substitutional C on an O site with added H near the amorphous Al₂O₃/amorphous InGaZn₄O₇ interface, 1.9 Å into the amorphous InGaZn4O7 from interface 1; HSE06 (remark: one site in one model; a metastable level; the glass itself may hold the carrier; the passivant doesn't stay bonded at the defect; includes a wider rearrangement of the stack; its depth differs with its charge; this method missed its lab check); (+3/+2) charge transition level above the VBM of amorphous InGaZn₄O₇: 2.31 eV
In on Hf's site near the interface of amorphous HfO2 on amorphous InGaZn4O7, 6.0 Å into the amorphous HfO2 from interface 2, at a site bonded to 6 O; r²SCAN (remark: one site in one model; involves a charge at which the stack's own anions bond to each other; the same calculation in HSE06 missed its lab check); (+1/-1) charge transition level above the VBM of amorphous InGaZn₄O₇: 0.71 eV